According to PBEsol, fcc Pd (-1.2% uniaxial strain parallel to [001]) has a mass per unit volume of 12.17 g cm⁻³, an average nearest-neighbour interatomic distance of 2.730 Å, a minimum first-shell coordination distance d_min of Pd of 2.730 Å, a first-shell Pd bond distance (max.) of 2.754 Å and a mean transverse strain ε_trans of 0.525 %. Measurements on unstrained Pd (Fm-3m) find a density of 12.02 g/cm³ (at STP).
According to PBEsol, MgAl2O4 spinel (space group Fd-3m) (-3% biaxial strain in the (001) plane) has a mass per unit volume of 3.650 g cm⁻³, an average nearest-neighbour interatomic distance of 1.897 Å, a minimum first-shell coordination distance d_min of O of 1.892 Å, a first-shell O bond distance (max.) of 1.944 Å and a strain perpendicular to the (001) plane of 3.350 %. Measurements on unstrained MgAl2O4 (Fd-3m) find a density of 3.58 g/cm³ (293 K).
According to r2SCAN, W₃Ta (space group Pm3̄m) has a mass per unit volume of 18.07 g cm⁻³, an average nearest-neighbour interatomic distance of 2.877 Å, a length of lattice vector a of 4.068 Å and a mean W-site bond distance (CN = 12) of 2.877 Å.
According to PBEsol, TiRu2Cu (space group P4/mmm) has a mass per unit volume of 9.874 g cm⁻³, an average nearest-neighbour interatomic distance of 2.582 Å, a length of lattice vector a of 4.092 Å, a c-axis lattice parameter of 3.149 Å and a mean Cu-site bond distance (CN = 8) of 2.582 Å.